crystal & case & method & remark & ¹⁷O quadrupole coupling C_Q (eQV_zz/h) [MHz] & ηQ \\
\hline
InGaZnO4 quenched into the amorphous state at 270 K ps⁻¹ & O atom (bonded to 2 In, 1 Ga and 1 Zn; 3.50 Å from the defect) at interstitial H (charge -1; as a hydroxyl; nearest metals Zn at 2.2 Å, Zn at 2.3 Å, In at 2.5 Å, In at 2.6 Å and In at 2.7 Å) & r2SCAN & such values missed their lab check; a learned potential made the glass; metals trap two of the electrons, and in HSE06 such forms are almost never as stable as charge +1; includes a lasting rearrangement of the glass & 3.68 & 0.40 \\